Calculated properties

| crystal | case | method | remark | classical thermal barrier for hole capture from the 1D configuration-coordinate model, starting charge state 0 [eV] | Marcus barrier for hole capture in charge state 0 [eV] |
|---|---|---|---|---|---|
| baddeleyite-type hafnia | Al incorporated on the Hf sublattice (AlHf), spin-polarized, total moment 2 μB at charge state +1 and 1 μB at charge state 0 | HISS | the same atoms are lower as another defect; the host also self-traps holes; such barriers missed their lab check, and real ones can be far lower | 0.02 | 0.03 |